DFT results

Crystal  Space group  Case  Method  Remark  Result
Al4GaP2As3  I-4m2  neutral gallium antisite on the aluminum site (next to 2 As and 2 P), 50-atom cell, μ_i = μ_i(pure element)  LDA  doubtful: it includes the strain energy of another functional's geometry  formation energy 0.39 eV
HfTeSe4  C2/m  2D slab, 2-layer stack  HSE06+D3  doubtful: the k-points may have missed a band edge, or a crossing of bands  ionization potential 5.82 eV
Sr3LaFe4O12  Im-3m  neutral O vacancy, 40-atom cell  r²SCAN  doubtful  net spin moment of the cell 33.6 μB
HfTi4NbN6  Pm  Sn substituting for Ti (site 4 of 4), 1 in 8  PBEsol  -  substitution energy 6.62 eV
Hf3Nb2C3N2  -  (110) film, about 9 Å thick (on the ordered crystal's own axes), with B for the outermost C  PBEsol  -  mean distance to the nearest neighbour 2.181 Å; height between the outermost atoms 7.173 Å; distance from a replaced site to the nearest atom of the rest of the film 2.259 Å
ScZr4N4  I4/m  (001) surface, 4.5 Å film  HSE06  -  work function 2.40 eV
LiAgPbMnCl6  R3  -  HSE06  -  formation energy -1.35 eV/atom
HoNa3Cl6(001)  P21/c  10.1 Å thick layer  PBEsol  doubtful: the cells may be in different spin or electronic states, so their differences needn't come from the stated change  surface energy 0.18 J/m2
Al2AgPd6  Fmmm  -  r²SCAN  -  formation energy -0.55 eV/atom
Ba4N2HBr  R-3m  (11-20) surface, 10.0 Å film  r2SCAN+D3(BJ)-ATM  -  computed smallest direct gap 1.228 eV
In2V4CN  P-3m1  oxygen-on-carbon substitution, site fraction 1/4  LDA  doubtful: it includes the strain energy of another functional's geometry  substitution energy -2.43 eV
Sn3AgCu2Sb3  R3  -  optB88-vdW  -  formation energy 0.08 eV/atom
CdMg5Hg2Te8  Pm  -  HSE06  -  hole mass (harmonic mean over directions) 0.257 m_e
WTiMo2Te8  P1  neutral Ti-on-Mo antisite (site 1 of 2), 24-atom cell, from the pure elements  rev-vdW-DF2  doubtful: it includes the strain energy of another functional's geometry  formation energy -0.93 eV
MnCaOS(100)  Cmc21  9.4 Å thick layer  LDA  not the ground state  magnetic moment 1.25 μB/atom
Ti3La4O12  R-3  iron-on-titanium substitution (site 2 of 2), site fraction 1/6  PBEsol  -  computed gap between filled and empty levels 0.000 eV
Sn3GeS4Se4  P222  -  HSE06+D3(BJ)  -  computed band gap 2.45 eV
In4AlPSb4  Imm2  (100) surface, 8.9 Å film  HSE06  -  electron affinity 3.67 eV
Ir2ThGe2  P4/nmm  neutral vacancy on the iridium sublattice (5-fold site), 40-atom cell, μ_i = μ_i(pure element)  r2SCAN+SOC  doubtful: it includes the strain energy of another functional's geometry  formation energy 1.96 eV
manganese aluminum (MnAl)  P4/mmm  zirconium-on-manganese substitution, site fraction 1/16  PBEsol  -  substitution energy 0.80 eV
PtCo2  -  (110) surface slab, parent-cubic {100} orientation, with a thickness of about 7 Å  r²SCAN  -  magnetic moment 1.47 μB/atom
TiO2-II  Pbcn  Fe substituting for Ti, 1 in 8  PBEsol  -  net spin moment of the cell 4 μB; largest spin moment on one atom 2.928 μB
Ir2TaZr(110)  P4/mmm  4.2 Å thick layer  r²SCAN  -  work function 4.07 eV
Ni5CuAl4  P4/mmm  -  optPBE-vdW  doubtful: it includes the strain energy of another functional's geometry  formation energy -0.52 eV/atom